Computed values

Calculations on the reaction O-[C8H11O2Si]* + Hf(NMe2)4 → O-Hf(NMe2)3* + [C8H11O2Si]NMe2 (Hf(NMe2)4 = tetrakis(dimethylamido)hafnium) at a full inhibitor layer of trimethoxy(phenyl)silane (bound by SiPh(OMe)3 + H* → SiC8H11O2* + CH4O; 2.1 per nm²) on amorphous SiO2 surface with an OH density of 4.1 nm⁻² (lateral cell area: 1.45 nm²) with r²SCAN+rVV10 (remark: one patch of a glass that a learned potential made; the slab has a lower form) yield a Bader charge of the reacting O atom at the transition state of -1.59 e, a Bader charge of the reacting Si atom at the transition state of 3.18 e, a Bader charge of the reacting Hf atom at the transition state of 2.56 e and a Bader charge of the reacting N atom at the transition state of -1.50 e.
Calculations on the reaction Hf(NEtMe)4 → HfC12H32N4(H)* (in which the surface's O-H bond parts, with what it took from the surface in brackets; Hf(NEtMe)4 = tetrakis(ethylmethylamido)hafnium) at a full inhibitor layer of bis(dimethylamino)dimethylsilane (bound by SiMe2(NMe2)2 + H* → SiC4H12N* + C2H7N; 1.7 per nm²) on amorphous HfO2 surface with an OH density of 6.7 nm⁻² (lateral cell area: 1.19 nm²) with r²SCAN+rVV10 (remark: one patch of a glass that a learned potential made) yield a Bader charge of the reacting O atom at the transition state of -1.33 e, a Bader charge of the reacting H atom at the transition state of 0.56 e, a Bader charge of the reacting Hf atom at the transition state of 2.41 e and a Bader charge of the reacting N atom at the transition state of -1.22 e.
With r²SCAN+rVV10, we obtain for the reaction C4H12NOSi* + H2 → C4H13NOSi + H* at a full inhibitor layer of bis(dimethylamino)dimethylsilane (bound by SiMe2(NMe2)2 + H* → SiC4H12N* + C2H7N; 2.3 per nm²) on hydroxylated monoclinic ZrO2(-111) with 4.5 bridging OH nm⁻² (lateral cell area: 1.33 nm²) a Bader charge of the reacting O atom at the transition state of -1.48 e and a Bader charge of the reacting N atom at the transition state of -1.45 e.
With r²SCAN+rVV10, we obtain for the reaction O-H* + O-AlCl2* → (O)2AlCl* + HCl (later ligand exchange; following O-H* + AlCl3 → O-AlCl2* + HCl; the grafted Al is bonded to one O and two OH of the surface) on hydroxylated (0001) surface of α-Al2O3 with a bridging OH density of 15.3 nm⁻² (1.37 nm² slab cell) (remark: the saddle covers only part of the step) a Bader charge of the reacting O atom at the transition state of -1.59 e, a Bader charge of the reacting H atom at the transition state of 0.56 e, a Bader charge of the reacting Al atom at the transition state of 2.56 e and a Bader charge of the reacting Cl atom at the transition state of -0.73 e.
Calculations on the reaction O-H* + Hf(NMe2)4 → O-Hf(NMe2)3* + HNMe2 (Hf(NMe2)4 = tetrakis(dimethylamido)hafnium) on amorphous TiO2 surface with an OH density of 4.1 nm⁻² (lateral cell area: 1.46 nm²) with r²SCAN+rVV10 (remark: one patch of a glass that a learned potential made) yield a Bader charge of the reacting O atom at the transition state of -1.23 e, a Bader charge of the reacting H atom at the transition state of 0.62 e, a Bader charge of the reacting Hf atom at the transition state of 2.49 e and a Bader charge of the reacting N atom at the transition state of -1.25 e.